Simulation summary

formula; symmetry; functional; remark; mixing energy relative to Zn and Ag in the P63/mmc structure [meV atom⁻¹]
AgZn7; P-6m2, no. 187; PBEsol; doubtful: the cell and its end members may not have kept one structure; -29.31
Ag3Zn; Imm2, no. 44; PBEsol; doubtful: the cell and its end members may not have kept one structure; -40.78